Formula & Symmetry & System & Functional & Remark & Effective mass of electrons [m_0] \\
\hline
Ca₃NSb & Pm3̄m & (111) plane strained biaxially by -3%, remaining dimensions unchanged & DFT-PBE & doubtful: the gap is so narrow that the bands may be inverted & 0.11 \\
ScYGaN₃ & P3m1 & keeping the ScInGaN₃ lattice & DFT-PBEsol & - & 0.33 \\
wurtzite BeO & P6₃mc & - & DFT-PBEsol & - & 0.59 \\
ScAuO₂ & P6₃/mmc & - & revTPSS & - & 0.60 \\
rock-salt BaS & - & +1.5% isotropic strain within the (111) plane & DFT-PBE & - & 0.43 \\
ZrSiC₂ & P3m1 & - & PW91 & doubtful & 0.25 \\
ordered Cs₀.₇₅K₀.₂₅I & Pm3̄m & - & DFT-PBEsol & - & 0.35 \\
In₂AlP₃ & I4̄m2 & - & DFT-PBEsol & - & 0.11 \\
KSe₃Br & R3m & - & SCAN & doubtful & 6.22 \\
ordered Sc₀.₅Ga₀.₅YN₂ & R3̄m & - & DFT-PBE & - & 0.31 \\
cristobalite-type BPO4 & I-4 & - & mBJ & - & 0.68 \\
fluorite-type SrF₂ & - & -0.75% isotropic strain within the (110) plane & DFT (r2SCAN) & - & 0.52 \\